Calculated properties

The reaction Zr-O-H* + TiCl4 → Zr-O-TiCl3* + HCl (next cycle's ligand exchange; following O-H* + ZrCl4 → O-ZrCl3* + HCl and then O-ZrCl3* + H2O → O-ZrCl2(OH)* + HCl and then O-ZrCl2(OH)* + H2O → O-ZrCl(OH)2* + HCl and then O-ZrCl(OH)2* + H2O → O-Zr(OH)3* + HCl; the grafted Zr is bonded to one O and one OH of the surface) on α-cristobalite SiO2(101) with 4.9 single silanols per nm² (1.63 nm² cell) was studied in HSE06-D3(BJ)//r2SCAN+rVV10 (remark: other bonds change too), where its computed gap of the thin slab with its surface states (at the transition state) equals 4.34 eV, its computed gap of the thin slab with its surface states (after the step, with any gaseous product gone) equals 4.63 eV, its highest occupied level of the slab (after the step, with any gaseous product gone, relative to vacuum) equals -8.31 eV and its lowest unoccupied level of the slab (after the step, with any gaseous product gone, relative to vacuum) equals -3.68 eV.